Simulation summary

Calculations on Cd₄Cs₃As₄ (Pmm2) with r²SCAN yield a magnetic moment of 0.00 μB/atom.
Calculations on ZrCu₂SeI₄ (I4) with r²SCAN+rVV10 yield a magnetic moment of 0.00 μB/atom.